r2SCAN+U gives Cr1 F4 Na2 (space group P2$_{1}$/c, #14) a crystal density of 3.26 g/cm^3 and a ΔE vs. competing phases of 68 meV per atom.